Computed values

Al2PdFe2B2(100) [Cmmm, #65], 7.2 Å film / HISS / density of states within about 0.2 eV of the Fermi level: 0.213 states/eV per atom / spin polarisation near the Fermi level: 16.68 % / largest spin moment on one atom: 2.574 μB
Cu2Ru3O8 [C2/m], (100) surface, 9.4 Å film / DFT (PBEsol) / density of states within about 0.2 eV of the Fermi level: 0.674 states/eV per atom / spin polarisation near the Fermi level: -25.15 % / largest spin moment on one atom: 0.719 μB
RhPd [P-3m1], (10-11) surface, 9.1 Å film / DFT (PBEsol) / density of states within about 0.2 eV of the Fermi level: 1.871 states/eV per atom
lanthanum monogermanide(100) [Cmcm, #63], 9.1 Å film / r2SCAN meta-GGA / density of states within about 0.2 eV of the Fermi level: 0.810 states/eV per atom
ZrHfAsP(11-20) [R3m, #160], 5.5 Å film / r2SCAN meta-GGA / density of states within about 0.2 eV of the Fermi level: 0.450 states/eV per atom
Zn3NiPt(001) [C2/c, #15], 6.4 Å film / r2SCAN meta-GGA / density of states within about 0.2 eV of the Fermi level: 0.458 states/eV per atom
Ti2Co3Al [Cmmm] / r²SCAN+rVV10 / density of states within about 0.2 eV of the Fermi level: 0.326 states/eV per atom / spin polarisation near the Fermi level: 93.34 % / largest spin moment on one atom: 1.161 μB
In2AgNi(010) [Imm2, #44], 10.8 Å film / DFT-LDA / density of states within about 0.2 eV of the Fermi level: 0.455 states/eV per atom
AgSr2(101) [I4/mcm, #140], 15.8 Å film / HSE12s (remark: doubtful) / density of states within about 0.2 eV of the Fermi level: 0.703 states/eV per atom
SnInY(11-20) [P3m1, #156], 11.4 Å film / vdW-DF-cx / density of states within about 0.2 eV of the Fermi level: 0.659 states/eV per atom
Cu9NiPt2(0001) [P-3m1, #164], 18.8 Å film / HSE06 hybrid DFT / density of states within about 0.2 eV of the Fermi level: 0.228 states/eV per atom
Mo3Ti(110) [Fm-3m, #225], 4.4 Å film / SCAN+rVV10 (remark: doubtful) / density of states within about 0.2 eV of the Fermi level: 1.035 states/eV per atom
L21 AlCu2Mn(110), 8.3 Å film / HSE06 hybrid DFT / density of states within about 0.2 eV of the Fermi level: 0.278 states/eV per atom / largest spin moment on one atom: 4.369 μB
YSc4 [I4/mmm], (110) surface, 9.3 Å film / HISS / density of states within about 0.2 eV of the Fermi level: 1.365 states/eV per atom
Cu2NiCo3(11-20) [P-6m2, #187], 4.9 Å film / DFT (PBEsol) / density of states within about 0.2 eV of the Fermi level: 1.120 states/eV per atom / spin polarisation near the Fermi level: -63.01 % / largest spin moment on one atom: 1.898 μB
SnZnAu2Sr [I-4m2, #119] / r2SCAN meta-GGA / density of states within about 0.2 eV of the Fermi level: 0.464 states/eV per atom
Ni4PtCo2(100) [Imm2, #44], 6.3 Å film / BEEF-vdW / density of states within about 0.2 eV of the Fermi level: 1.266 states/eV per atom / spin polarisation near the Fermi level: -73.47 % / largest spin moment on one atom: 1.979 μB
Zr4TiIn5 [P4/mmm], (110) surface, 8.7 Å film / r²SCAN+SOC / density of states within about 0.2 eV of the Fermi level: 0.971 states/eV per atom
WMo2Cr [P4/mmm], (110) surface, 8.7 Å film / r²SCAN+rVV10 / density of states within about 0.2 eV of the Fermi level: 0.884 states/eV per atom
CaZn4Al2 [I4/mmm] / HSE06 hybrid DFT / density of states within about 0.2 eV of the Fermi level: 0.349 states/eV per atom
Ga4Ti2Ca(100) [I4/mmm, #139], 3.4 Å film / DFT-LDA (remark: doubtful) / density of states within about 0.2 eV of the Fermi level: 1.152 states/eV per atom
Zr4Mg3(0001) [P6_3/m, #176], 12.4 Å film / r²SCAN+rVV10 / density of states within about 0.2 eV of the Fermi level: 0.983 states/eV per atom
MgPt8 [I4/mmm], (110) surface, 5.9 Å film / HSE06 hybrid DFT / density of states within about 0.2 eV of the Fermi level: 0.646 states/eV per atom
CrIrCo2 [Cmcm], (110) surface, 8.8 Å film / r2SCAN meta-GGA (remark: doubtful) / density of states within about 0.2 eV of the Fermi level: 0.996 states/eV per atom / spin polarisation near the Fermi level: -15.94 % / largest spin moment on one atom: 2.534 μB